Calculated properties

Within GGA-PBEsol, trigonal ordered Sn0.25Ge0.75 (space group P-3m1, no. 164) (under biaxial strain of +0.8% in the (0001) plane) is found to have a lowest q = 0 optical phonon frequency ν_opt (minus sign if imaginary) of 36.11 cm-1.